1. BaCaO2 (space group R-3m): DFT-r2SCAN calculated density 5.03 g/cm^3, energy relative to competing phases 100 meV atom⁻¹, atomisation energy per atom 5.34 eV/atom
2. I$_2$NbTe$_2$ (space group C2/m, #12): the study of doping limits (r2SCAN+rVV10, against HSE06's band edges) p-type doping limit above the VBM -0.32 eV, n-type doping limit below the conduction band minimum -0.13 eV
3. Ni$_{16}$O$_{32}$PoSi$_7$ (space group Cm, #8): r2SCAN+U calculated density 5.63 g/cm^3, energy relative to competing phases 65 meV atom⁻¹
4. HfLa$_2$MnO$_{24}$W$_6$ (space group P1, #1): DFT-r2SCAN (remark: the magnetic order is undecided) net magnetization 0.15 μB per atom
5. NiCu8Ge3 (space group P63), (10-11) surface, no spin: DFT-r2SCAN surface energy γ 1.25 J/m2
6. Sr8MgGe4Ta3O24 (space group Pm-3m): DFT-r2SCAN volume per atom 11.9 Å³/atom
7. C$_2$TiW(01$\bar{1}$5) (space group R3m, #160): DFT-r2SCAN surface energy γ 3.01 J/m2
8. Cu$_{12}$Ga (space group R$\bar{3}$, #148): DFT-r2SCAN calculated density 9.14 g/cm^3, energy relative to competing phases 2 meV atom⁻¹, atomisation energy per atom 3.84 eV/atom, N(E$_F$) 0.28 per eV per atom
9. N$_3$RuZr$_5$(111) (space group P4/mmm, #123): DFT-r2SCAN work function 3.18 eV
10. molybdenum ditelluride (MoTe$_2$) (space group P2$_1$/m, #11): r2SCAN+D4 calculated density 7.39 g/cm^3, energy relative to competing phases 15 meV atom⁻¹, N(E$_F$) 0.20 per eV per atom [observed: density = 7.67 g/cm³ (β, monoclinic)]
11. OS$_5$Te$_{24}$Zn$_{30}$ (space group P1, #1): HSEsol calculated density 5.61 g/cm^3
12. AsCuTe (space group Pnma, #62): DFT-r2SCAN net magnetization 0.00 μB per atom
13. fluorite-type platinum dialuminide: DFT-r2SCAN shear elastic modulus 44.3 GPa, Young's modulus 121 GPa
14. As$_4$NiTe$_8$Zr$_8$ (space group R$\bar{3}$m, #166), compare: mixture: DFT-PBEsol V$_0$ (PBEsol) 23.38 Å³/atom, formation energy calculated with the PBEsol functional -0.993 eV/atom, PBEsol max. site moment 0.00 μB
15. MgZn9In2Te12 (space group R3m): DFT-r2SCAN volume per atom 29.6 Å³/atom
16. Nb$_2$Si (space group P6$_2$22, #180): DFT-PBEsol shear elastic modulus 118 GPa, Young's modulus 297 GPa
17. K6PdI4 (space group R-3c): DFT-HSE06 calculated E$_g$ (direct) 1.74 eV, calculated E$_g$^SOC 1.73 eV
18. BiLa$_3$N (space group Pm$\bar{3}$m, #221): r2SCAN+rVV10 volume per atom 26.4 Å³/atom
19. Ge$_4$Zr$_5$ (space group P6$_3$/mcm, #193): DFT-r2SCAN shear elastic modulus 85 GPa, Young's modulus 209 GPa
20. KAc3GeTe3 (space group I4132): r2SCAN+rVV10 E$_f$ -1.59 eV/atom
21. Cd$_3$Hg$_2$S$_4$Se(001) (space group I$\bar{4}$m2, #119): r2SCAN+rVV10 surface energy γ 0.28 J/m2
22. GeW9O30 (space group P-1): r2SCAN+U volume per atom 13.3 Å³/atom
23. MgGa2SiP4 (space group I-42m): DFT-r2SCAN net magnetization 0.00 μB per atom
24. Pt$_6$Sn$_5$ (space group C2/c, #15): DFT-r2SCAN E$_f$ -0.51 eV/atom
25. NbSn$_6$Y$_6$Zr$_3$ (space group P312, #149): DFT-r2SCAN volume per atom 25.4 Å³/atom
26. HfRaSe$_3$ (space group Pnma, #62): DFT-HSE06 calculated E$_g$ (direct) 1.26 eV, calculated E$_g$^SOC 1.16 eV
27. PbPa2O6 (space group I4/mmm): DFT-r2SCAN K$_0$ 180 GPa
28. N$_3$TaZn$_2$ (space group Cmc2$_1$, #36): DFT-r2SCAN calculated density 7.78 g/cm^3, energy relative to competing phases -107 meV atom⁻¹, atomisation energy per atom 4.90 eV/atom
29. AlBeFeNb (space group F$\bar{4}$3m, #216): DFT-r2SCAN K$_0$ 189 GPa
30. Ir$_2$SnTeZr$_2$ (space group P$\bar{4}$m2, #115): DFT-r2SCAN calculated density 10.59 g/cm^3, energy relative to competing phases -96 meV atom⁻¹, atomisation energy per atom 6.17 eV/atom
31. Hf$_2$O$_6$Zr (space group Pca2$_1$, #29): DFT-r2SCAN net magnetization 0.00 μB per atom
32. Cd$_2$Hf$_3$S$_8$ (space group P4$_3$32, #212): DFT-HSE06 calculated E$_g$ (direct) 1.78 eV